Simulation summary

Formula, Space group, Theory, Magnetic anisotropy constant [MJ/m³], Magnetic anisotropy energy [meV per magnetic atom]
MgTaCo2, P4/mmm, r2SCAN + spin-orbit coupling, -3.84, -0.70